Calculations on CsTlRuBr₆ (#119) with PBEsol yield an atomic volume of 30.1 Å3/atom.

With PBEsol, we obtain for Au₈InSn₂ (#12) (ε_biax = -0.75% in the (001) plane) a DOS within ~0.4 eV of EF of 0.335 states/eV per atom, a strain-induced change in total energy of 0.667 meV per atom and a mean in-plane normal stress in the tension-positive convention of -0.272 GPa.